Simulation summary

At the r2SCAN+rVV10 level, (1,3-cyclohexadiene)(methylcyclopentadienyl)iridium adsorbed on α-cristobalite SiO2(101) with 4.9 single silanols per nm² (coverage 0.61 per nm², intact) (remark: this method missed its lab check) shows an adsorption energy, defined as E(adsorbate/surface) − E(surface) − E(free adsorbate) of -0.92 eV.

At the HSE06-D3//r2SCAN+rVV10 level, ethylene glycol adsorbed on hydroxylated α-Al2O3(0001), with 15.3 bridging OH per nm² (molecular adsorption, coverage 0.73 nm⁻²) (remark: not checked against measurements) shows an adsorption energy, defined as E(adsorbate/surface) − E(surface) − E(free adsorbate) of -0.99 eV.

At the r2SCAN+rVV10 level, CH2 on fluorinated m-HfO2(-111), surface F density 18.3 × 10¹⁴ cm⁻² (molecular adsorption, coverage 0.76 nm⁻²) (remark: not checked against measurements; the surface is metastable, as it has a lower form; a bond of the surface opens) shows an adsorption energy, defined as E(adsorbate/surface) − E(surface) − E(free adsorbate) of -1.98 eV.

At the rev-vdW-DF2//r2SCAN+rVV10 level, SiH(NMe2)3 adsorbed on Si(100)-(2×1), with one H on each dimer atom (molecular adsorption, coverage 0.85 nm⁻²) (remark: not checked against measurements) shows an adsorption energy, defined as E(adsorbate/surface) − E(surface) − E(free adsorbate) of -0.54 eV.